{"compound": "ZnGaInO4", "space_group": "P2/m", "system": "O-site N, with its cations ordered, on the O site with 2 Ga + 2 Zn neighbours at a mean 2.03 Å, net spin 1 μB at charge 0 and 0 μB at charge -1", "method": "DD-r2SCAN + one-dimensional multiphonon theory with HSE06 coupling", "remark": "other routes probably dominate; near or past the s-wave limit, so it only shows fast capture; depends on where the coupling is taken; such values missed their lab check badly, and real capture can be far faster", "direct multiphonon hole capture cross-section at room temperature, charge state -1 [cm²]": 5.5e-22}